## BiAgSr(110) surface (F-43m, No. 216), 10.0 Å film
TM results
VBM depth below vacuum: 3.7 eV

## MnCrFe2 (Immm, No. 71)
AM05 results
calculated E_gap: 0.0 eV

## Ga5As4Sb(100) surface (I-4m2, No. 119), 8.1 Å film
HISS results
VBM depth below vacuum: 5.3 eV

## La2AsP (P4/mmm)
PET-MAD-S 1.6 (machine-learned potential) results
mean atomic volume: 28 A^3/atom

## AlGa7Se8 (P3m1, No. 156), point defect Se_Ga[0] (site 6 of 7), 48-atom cell
r2SCAN+D4 results
total magnetic moment per cell: 1 μ_B
maximum spin magnetic moment on a single atom: 0.317 μ_B

## Cu3Au2Pd3 (Pmmm, No. 47), point defect Mn_Pd (site 2 of 3), 1 in 12
DFT-PBEsol results
energy of substitution: 0.3 eV

## Cs4Te5Se (Cm, No. 8)
HSE06@PBE results
calculated E_gap: 1.1 eV

## AlIn4As3Sb2(010) surface (Cm, No. 8), 6.5 Å film
DFT (LDA) results
remark: doubtful: it includes the strain energy of another functional's geometry
surface energy σ: 0.7 J m-2

## RhPt4 (R-3m), (10-11) surface, 9.5 Å film
SOGGA results
work function Φ: 5.5 eV

## BaZn2Al5 (Immm), (100) surface, 10.6 Å film
DFT-PBEsol results
surface energy σ: 0.8 J m-2

## KInSe (Cmcm), (110) surface, 11.8 Å film
DFT-r2SCAN results
electron affinity χ: 3.7 eV

## MgBa2SeO6(110) surface (Fm-3m, No. 225), 8.4 Å film
DFT-r2SCAN results
VBM depth below vacuum: 5.6 eV